Computed values

PaUTi2O8 in P1 was studied in HSE06, where its calculated energy gap equals 1.60 eV.

Ti₁₂Bi₁₅SrO₄₈ in P1 was studied in r²SCAN shifted to the HSE06 gap, where its index of refraction at 589 nm for light polarized 40° from the c-axis equals 2.47, its refractive index at 589 nm for light polarized at 45° to b equals 2.56 and its principal refractive index at 589 nm (45° from a) equals 2.60.